Calculated properties

* La2SbS [R-3m, No. 166], (10-14) surface: r2SCAN+rVV10 work function 2.97 eV
* Zr2CO [P6_3/mmc, No. 194], (0001) surface: DFT-r2SCAN work function 4.24 eV
* CaMgPI [P-3m1, No. 164]: DFT-HSE06 calculated bandgap energy 2.69 eV
* TiMn [Pm-3m, No. 221]: DFT-r2SCAN atomic volume 13.9 Å^3/atom
* W24N47Cl [P1, No. 1]: DFT-r2SCAN atomic volume 20.3 Å^3/atom
* LiMoO2(AsO4) [Pna2_1, No. 33]: DFT-HSE06 calculated smallest valence-to-conduction band separation at the same k-point 4.17 eV, calculated band gap including spin-orbit coupling 4.13 eV
* Lu3Au3Sb4 [I-43d, No. 220]: DFT-r2SCAN heat of formation -0.79 eV atom⁻¹
* NaLiCuP [Pmn2_1, No. 31]: DFT-r2SCAN r2SCAN-calculated ε_inf 7.30